HSEsol gives a Ga atom occupying a Zn lattice site (GaZn) in Ca3Cu2Zn2Sb4 [P-3m1] (1 in 6) a density of states within about 0.4 eV of the Fermi level of 0.118 states/eV per atom.
r²SCAN predicts that a neutral Ta vacancy (VTa) (17-fold site) in Ta3GeN [Cmcm] (30-atom cell, from the pure elements) has a formation energy of 1.7 eV.
HSE gives SrMgZn2F8 [Cmmm] a volume of 13 Å³/atom.
r2SCAN+SOC predicts that a (0 0 1) slab of PdBiSe [P2_13] (12.8 Å film) (remark: doubtful: it includes the strain energy of another functional's geometry) has a surface energy of 0.5 J/m2.